Simulation summary

Formula	Case	Method	Remark	Initial-state contribution to the defect-induced Si 2p binding-energy shift ΔE_B of an individual atom 2.4 Å from the defect center (algebraically lower of 2 distinct shifts at that distance) [eV]	Defect-induced initial-state Si 2p binding-energy shift averaged over 2 atoms 2.4 Å from the defect center (higher-valued of 2 site types at that distance) [eV]	Defect-induced initial-state O 1s CLS of a single atom at 3.3 Å from the centre of the defect [eV]	Defect-induced initial-state O 1s CLS of a single atom at 3.4 Å from the centre of the defect [eV]	Initial-state contribution to the defect-induced O 1s binding-energy shift ΔE_B of an individual atom 3.5 Å from the defect center (algebraically lower of 2 distinct shifts at that distance) [eV]	Initial-state O 1s BE shift due to the defect for the atom with the higher of 2 distinct values 3.5 Å from its center [eV]
SiO₂/Si(001)	Si dangling bond (backed by three Si, a model of the Pb1 centre) with As in place of the Si (charge 0; 0.5 Å into the Si from the interface; nearest its centre are As at 0.0 Å, Si at 2.4 Å and Si at 2.4 Å) in a stack	PBEsol on HSE06 geometries	atoms' shifts narrowly missed their lab check; one small model of the interface	0.21	0.28	0.00	0.05	-0.02	0.05